Calculated properties

| Formula | Symmetry | Method | Result |
|---|---|---|---|
| orthorhombic CsPbBr3 | Pnma | HSE | theoretical E_g^dir 3.83 eV |
| Nb6Ni16Ge7 | Fm-3m | r²SCAN | formation energy per atom -0.38 eV/atom |
| tetragonal WOBr4 | I4 | an optimally tuned hybrid (PBE-based, with a spin-orbit correction) | theoretical E_g,dir − E_g,fund (OT hybrid functional) 0.00 eV |
| tetragonal Rb2MnF5 | I4mm | r2SCAN+U | magnetization M 0.50 μ_B/atom |
| rhombohedral Cu3ZnAsO8 | R3m | r²SCAN | cell volume per atom 10.7 A^3/atom |
| cubic Rb2MnCl6 | Fm-3m | HSE | theoretical E_g^dir 2.16 eV |
| Gd6Ir2Al | Immm | r²SCAN | maximum local magnetic moment 7.21 μ_B; μ_0M_s 0.00 T; unsigned degree of spin polarisation at E_F 0.0 %; magnetic energy difference ΔE = E_other − E_FM (lowest-energy other order) -6 meV per magnetic atom |
| monoclinic Li2HfS3 | C2/m | GGA-PBE | density 4.46 g/cm³; E_compound − E_competing phases -59 meV/atom; atomisation energy per atom 4.66 eV/atom |
| orthorhombic RbLaCdTe3 | Cmcm | r2SCAN+rVV10 | density 5.32 g/cm³; E_compound − E_competing phases -5 meV/atom; atomisation energy per atom 3.66 eV/atom |
| monoclinic TiSeI | P21/m | r2SCAN+rVV10 | density 5.19 g/cm³; E_compound − E_competing phases 20 meV/atom; atomisation energy per atom 4.19 eV/atom; total density of states (TDOS) at E_F 0.31 per eV per atom |
| rhombohedral YAc3Te6 | R-3c | r2SCAN+rVV10 | magnetization M 0.00 μ_B/atom |
| tetragonal Cs3MnI5 | I4/mcm | r2SCAN+U+rVV10 | cell volume per atom 46.3 A^3/atom |